tetragonal intermetallic Nb5Co in P4/mmm by HSE06 => computed electronic band gap 0.0 eV
tetragonal intermetallic NbCoGa2 in P4/mmm, -3% uniaxial strain along [100] by HSE06 => computed electronic band gap 0.0 eV
trigonal strontium lanthanum platinum arsenide (SrLaPt2As2) in P-3m1 by PBEsol => computed electronic band gap 0.0 eV
rhombohedral magnesium zinc oxide (Mg5ZnO6) in R32, +0.5% biaxial strain in the (0001) plane by M06-SX => computed electronic band gap 4.7 eV
tetragonal ZnSnP2 (zinc tin diphosphide) in P-4m2, at 8 GPa by evGW0@r²SCAN => computed electronic band gap 1.6 eV; vs observed: ZnSnP2 (I-42d) at ambient pressure: band gap = 1.66 eV
trigonal SnGeSi4 in P3m1 by MGGAC => computed electronic band gap 0.3 eV
monoclinic BaSr2Tl3S3Cl3 in Cm by sX-LDA => computed electronic band gap 3.0 eV
tetragonal intermetallic CaScTaAu2 in I-4m2, on the lattice of CaScTaIr2 by HISS => computed electronic band gap 0.0 eV
Ir2Ni in P-3m1 by HSE06 => computed electronic band gap 0.0 eV
cubic beryllium zinc selenide (Be3ZnSe4) in P-43m by TASK => computed electronic band gap 4.1 eV
orthorhombic YAlO3 (yttrium monoaluminate) in Pmc2_1 by HISS+SOC => computed electronic band gap 7.0 eV
trigonal PSeCl in P3m1 by HSE03 => computed electronic band gap 1.3 eV